First-principles data

Within PBE, S substituting for Br in Na3OBr (Pm-3m) (1 in 8) is found to have a lattice constant a of 4.597 Å, a mean distance from the doped site to its 12 nearest neighbours of 3.127 Å and a change in volume per atom of -0.869 %.

YCo4B (No. 191) was studied in PBEsol, where its lattice constant a equals 4.925 Å and its lattice constant c equals 6.749 Å. Experimentally, it has a = 5.02, c = 6.875 Å.

As incorporated on the Ge sublattice in SiGe (No. 156) (substitution level 1/18) was studied in PBEsol, where its lattice constant a equals 3.927 Å, its lattice constant c equals 6.408 Å, its mean distance from the doped site to its 4 nearest neighbours equals 2.437 Å and its change in volume per atom equals -0.096 %.

I incorporated on the Br sublattice in gamma-CuBr (substitution level 1/16) was studied in r2SCAN, where its lattice constant a equals 5.679 Å, its mean distance from the doped site to its 4 nearest neighbours equals 2.555 Å and its change in volume per atom equals 1.188 %.